Calculated properties

* Al1 Hf4 N2 Zn1 in P-6m2, no. 187, (11-20) face, d_slab = 4.8 Å: DFT-r2SCAN mean nearest-neighbor separation 2.267 angstrom, slab thickness d between the centres of the outermost atoms 3.160 angstrom, minimum atomic pair distance r_min 2.068 angstrom
* Al in R-3m, no. 166, (10-10) face, d_slab = 10.7 Å: DFT-r2SCAN mean nearest-neighbor separation 2.781 angstrom, slab thickness d between the centres of the outermost atoms 9.668 angstrom, minimum atomic pair distance r_min 2.715 angstrom